We ran r2SCAN+rVV10 with HSE06 band edges on the point defect F_Se in rhombohedral Sn3TeSe8 [No. 166] (site 18h at 0.16 0.84 0.08, in the growth that favours it most) and found that its formation energy with the Fermi level at midgap is 0.29 eV.
We ran r2SCAN on the point defect V_Si[0] in TiNiSi-type CoMnSi (Si-rich) and found that its energy of formation with atoms fixed at their unrelaxed positions is 3.41 eV and its net magnetic moment change Δμ is 1.5 μ_B.
When diffusion of the La_Al-V_Al complex in corundum aluminium oxide (-3 charge state) is calculated with r2SCAN (remark: The lowest form has the vacancy as far from the guest as the definition allows, so they may repel, and be kept together only by the definition), the energy barrier for three-dimensional migration is 2.70 eV and the highest saddle-point energy for solute jumps is 2.49 eV.
When the point defect O_P in cubic ordered Ga0.75Al0.25P [No. 215] is calculated with HSE06, the emission linewidth at 300 K for hole capture by the 0 charge state is 0.33 eV.
We ran r2SCAN with HSE06 band edges on the point defect V_O in monoclinic magnesium metaphosphate [No. 15] (site 8f at 0.03 0.38 0.4) (remark: further charges may be stable) and found that its PL FWHM (300 K, electron capture, initial charge +1) is 1.03 eV.
We ran RPA+ on HSE06's orbitals on interstitial Be diffusion in β-gallia (+2 charge state) (remark: this method missed its lab check) and found that its diffusion barrier along [0 1 0] is 0.85 eV.
We ran HSE06 on a (001)-oriented surface of triclinic barium hexatitanate [No. 2] (2 O termination above Ti, from the bulk band edges) and found that its E_vac − E_VBM is 8.2 eV.
When the point defect S_O in beta-antimony(III,V) oxide [No. 15] (site 8f at 0.19 0.45 0.68) is calculated with r2SCAN with HSE06 band edges, the E(+4/+3) - E_VBM is 0.19 eV, the E_CBM - E(+4/+3) is 3.32 eV, the E(+3/+2) - E_VBM is 0.30 eV, the E_CBM - E(+3/+2) is 3.21 eV, the E(+1/0) - E_VBM is 1.00 eV and the E_CBM - E(+1/0) is 2.51 eV.
When the point defect V_O in triclinic InSeO4H [No. 2] (site 2i at 0.14 0.16 0.71) is calculated with HSE06, the E(+2/+1) - E_VBM is 1.35 eV, the E_CBM - E(+2/+1) is 3.82 eV, the E(+1/0) - E_VBM is 2.47 eV and the E_CBM - E(+1/0) is 2.69 eV.
When the point defect Mo_Nb in R-niobia [No. 12] is calculated with HSE06, the emission linewidth at 300 K for hole capture by the 0 charge state is 0.77 eV.
When the point defect Ba_K in tetragonal CdKSb [No. 129] (in the growth that favours it most) is calculated with r2SCAN+rVV10 with HSE06 band edges (remark: further charges may be stable), the formation energy with the Fermi level at midgap is 0.16 eV.
We ran r2SCAN with HSE06 band edges on the point defect La_Sr in tetragonal Al7Sr6O16F [No. 122] (site 8c at 0 0 0.3) (remark: further charges may be stable) and found that its unpaired-electron count n_unp at a net charge of +1 is 0.00 and its unpaired-electron count n_unp at a net charge of 0 is 1.